Calculated properties

Task: estimate the r²SCAN+D3(BJ) result for O substituting for F in LiScF4 in I41/a (1 in 16).
Answer: total spin moment ms of the cell 1 μB and largest atomic spin magnetic moment 0.823 μB

Q: What does r²SCAN give for a neutral V_Ba center in cubic barium iridium oxide (Ba2IrO6) in No. 225 (72-atom supercell)?
A: The mean outward displacement of first-shell atoms from the defect site is 0.057 Å and the largest atomic shift in the host crystal is 0.070 Å.

Task: estimate the TASK result for W substituting for In in zinc-blende InSb in F-43m (1 in 16) (remark: doubtful: the moment doesn't fit the electron count, so bands are partly filled on this k-mesh).
Answer: total spin moment ms of the cell 1.25 μB and largest atomic spin magnetic moment 1.039 μB

Task: estimate the PBEsol result for a P_As center (site 2 of 2) in a sheet of As2S2Se (site fraction 1/8) (remark: doubtful).
Answer: CBM depth below vacuum 3.67 eV

Q: What does LDA give for a (010)-oriented surface of monoclinic calcium phosphide (CaP4) in No. 14 (10.3 Å thick film)?
A: The ionisation energy is 4.64 eV.

Q: What does HSE06 give for a Mo_Nb center in tetragonal NbIr2Rh intermetallic in No. 123 (site fraction 1/8)?
A: The substitutional energy is 1.77 eV.

Task: estimate the PBEsol result for orthorhombic calcium diantimonide (CaSb2) in No. 70 (remark: doubtful).
Answer: near-Fermi-level density of states (DOS, window half-width ≈ 0.4 eV) 0.320 states/eV per atom

Q: What does PBEsol give for a neutral Se-on-Ag antisite in Rb2ThAg2Se4 in C2/m (27-atom cell, from the pure elements)?
A: The energy of formation is 1.08 eV.

Task: estimate the optB88-vdW result for a K_La center in tetragonal magnesium lanthanum rhodium germanide (MgLa2Rh3Ge4) in No. 115 (site fraction 1/8) (remark: doubtful: it includes the strain energy of another functional's geometry).
Answer: substitutional energy 2.50 eV

Task: estimate the PBEsol result for orthorhombic potassium copper antimonide (K2CuSb) in No. 63.
Answer: calculated maximum bandgap in the neighbourhood of the Fermi energy 1.045 eV and calculated HOMO-LUMO gap 1.045 eV

Q: What does HISS give for monoclinic ordered PbS0.4Se0.2Te0.4(010) in No. 12 (6.5 Å thick film)?
A: The ionisation energy is 4.83 eV.

Q: What does LDA give for a Si_Al center (5-fold site) in orthorhombic Ca2MgZn4Al3 intermetallic in No. 21 (site fraction 1/9)?
A: The near-Fermi-level density of states (DOS, window half-width ≈ 0.4 eV) is 0.403 states/eV per atom.